Computed values

Task: estimate the hybrid DFT (HSE06) result for a V_O-Y_Al pair in corundum (alumina) (charge +1, spin 1/2, about C1 symmetry, nucleus: O with 4 Al at 1.91 to 1.98 Å, 4.24 Å from the atom with the most spin).
Answer: a_iso(¹⁷O) -24.3 MHz, A_dip(¹⁷O) (A∥ = A_iso + 2A_dip) -4.21 MHz, nuclear quadrupole coupling constant of ¹⁷O 2.90 MHz, asymmetry parameter η 0.34, local spin population from Voronoi analysis 0.033 electrons and N_s↑ − N_s↓ in the atom's PAW sphere 0.003 electrons

Q: What does PBEsol on HSE06 geometries give for a B_Mg-Al_Mg pair in magnesium oxide (charge +1, spin 1/2, about Cs symmetry, nucleus: O with 5 Mg at 1.96 to 2.05 Å, 2.76 Å from the atom with the most spin)?
A: The a_iso(¹⁷O) is -45.4 MHz, the A_dip(¹⁷O) (A∥ = A_iso + 2A_dip) is -4.03 MHz, the nuclear quadrupole coupling constant of ¹⁷O is 1.26 MHz and the local spin population from Voronoi analysis is 0.038 electrons.

Task: estimate the DD-PBE0 on HSE06 geometries result for a Zr_Hf-Ti_Hf pair in polar orthorhombic hafnium oxide in Pca2_1 (charge +1, spin 1/2, about C1 symmetry, nucleus: O with 2 Hf at 2.14 to 2.26 Å, 1 Ti at 2.15 Å and 1 O at 2.30 Å, with the most spin) (remark: a lower, rearranged state exists; the electron may be partly the host's own).
Answer: a_iso(¹⁷O) -53.2 MHz, A_dip(¹⁷O) (A∥ = A_iso + 2A_dip) -95.8 MHz, nuclear quadrupole coupling constant of ¹⁷O -9.50 MHz and local spin population from Voronoi analysis 0.614 electrons

Q: What does hybrid DFT (HSE06) give for a F_O-Al_Ge pair in α-quartz germanium dioxide (charge -1, spin 1/2, about C1 symmetry, nucleus: O with 2 Ge at 1.73 to 1.76 Å, 3.29 Å from the atom with the most spin) (remark: this charge is never the stable one)?
A: The a_iso(¹⁷O) is -12.4 MHz, the A_dip(¹⁷O) (A∥ = A_iso + 2A_dip) is -0.83 MHz, the nuclear quadrupole coupling constant of ¹⁷O is -7.57 MHz, the asymmetry parameter η is 0.57, the local spin population from Voronoi analysis is 0.014 electrons and the N_s↑ − N_s↓ in the atom's PAW sphere is 0.001 electrons.

Task: estimate the hybrid DFT (HSE06) result for vanadium on the gallium site in beta-gallium oxide (charge 0, spin 1, on the Ga site with 6 O at a mean 2.00 Å, about Cs symmetry, nucleus: O with 2 Ga at 1.84 Å and 1 V at 1.95 Å, 1.95 Å from the atom with the most spin).
Answer: a_iso(¹⁷O) 4.01 MHz, A_dip(¹⁷O) (A∥ = A_iso + 2A_dip) 1.44 MHz, nuclear quadrupole coupling constant of ¹⁷O 4.96 MHz, asymmetry parameter η 0.28, local spin population from Voronoi analysis 0.008 electrons and N_s↑ − N_s↓ in the atom's PAW sphere -0.001 electrons

Q: What does hybrid DFT (HSE06) give for a S_O-Mg_Si pair in alpha-quartz silica in P3_221 (charge -1, spin 1/2, about C1 symmetry, nucleus: O with 2 Si at 1.61 Å, 3.08 Å from the atom with the most spin)?
A: The a_iso(¹⁷O) is -2.44 MHz, the A_dip(¹⁷O) (A∥ = A_iso + 2A_dip) is -1.69 MHz, the nuclear quadrupole coupling constant of ¹⁷O is -5.12 MHz, the asymmetry parameter η is 0.17, the local spin population from Voronoi analysis is 0.010 electrons and the N_p↑ − N_p↓ in the atom's PAW sphere is 0.007 electrons.

Q: What does DD-PBE0 on HSE06 geometries give for a Nb_Zr-Hf_Zr pair in monoclinic zirconia (charge -1, spin 1, about C1 symmetry, nucleus: O with 2 Zr at 2.14 to 2.23 Å, 1 Hf at 2.19 Å and 1 Nb at 2.23 Å, 2.23 Å from the atom with the most spin)?
A: The a_iso(¹⁷O) is 1.38 MHz, the A_dip(¹⁷O) (A∥ = A_iso + 2A_dip) is -1.63 MHz, the nuclear quadrupole coupling constant of ¹⁷O is -0.84 MHz and the local spin population from Voronoi analysis is 0.061 electrons.

Q: What does PBEsol on HSE06 geometries give for Sr on Hf's site next to Ta on Hf's site in HfZrO4 in Pc (polar orthorhombic phase, Hf and Zr in alternate (001) planes, charge -2, spin 1/2, about C1 symmetry, nucleus: O with 1 Ta at 2.04 Å, 1 Zr at 2.13 Å and 1 Hf at 2.14 Å, 2.04 Å from the atom with the most spin)?
A: The a_iso(¹⁷O) is 3.97 MHz, the A_dip(¹⁷O) (A∥ = A_iso + 2A_dip) is -2.81 MHz, the nuclear quadrupole coupling constant of ¹⁷O is 2.14 MHz and the local spin population from Voronoi analysis is 0.037 electrons.

Task: estimate the PBEsol on HSE06 geometries result for Cd on Sn's site in rutile SnO2 in P42/mnm (charge 0, spin 1, about D2h symmetry, nucleus: O with 2 Sn at 2.04 to 2.05 Å and 1 Cd at 2.15 Å, with the most spin, mean of 4 alike).
Answer: a_iso(¹⁷O) -13.6 MHz, A_dip(¹⁷O) (A∥ = A_iso + 2A_dip) -17.7 MHz, nuclear quadrupole coupling constant of ¹⁷O 7.98 MHz and local spin population from Voronoi analysis 0.229 electrons

Q: What does PBEsol on HSE06 geometries give for Rh on Ti's site in tetragonal SrTiO3 in I4/mcm (charge 0, spin 1/2, about C1 symmetry, nucleus: O with 1 Ti at 1.95 Å, 1 Rh at 1.96 Å and 3 Sr at 2.68 to 2.76 Å, 1.96 Å from the atom with the most spin, mean of 2 alike) (remark: some of the distortion may be the host's own)?
A: The a_iso(¹⁷O) is -1.36 MHz, the A_dip(¹⁷O) (A∥ = A_iso + 2A_dip) is -10.8 MHz, the nuclear quadrupole coupling constant of ¹⁷O is -4.38 MHz and the local spin population from Voronoi analysis is 0.073 electrons.

Task: estimate the DD-PBE0 on HSE06 geometries result for a H_i-Mg_Ti pair in anatase titanium dioxide in I4_1/amd (charge 0, spin 1/2, about Cs symmetry, nucleus: O with 3 Ti at 1.91 to 2.00 Å, 2.7 Å from the atom with the most spin, mean of 2 alike) (remark: this charge is never the stable one).
Answer: a_iso(¹⁷O) -8.86 MHz, A_dip(¹⁷O) (A∥ = A_iso + 2A_dip) -7.31 MHz, nuclear quadrupole coupling constant of ¹⁷O -1.11 MHz and local spin population from Voronoi analysis 0.042 electrons